Simulation summary

Within r²SCAN, Ag2In3Sn (C2/m) is found to have an a-axis lattice constant of 10.26 Å, a unit-cell parameter b of 4.477 Å, a lattice constant c of 6.169 Å, a crystallographic density Dx of 8.235 g/cm3, an avg. NN distance rNN of 3.009 Å and a lattice angle β of the conventional cell of 104.9 degrees.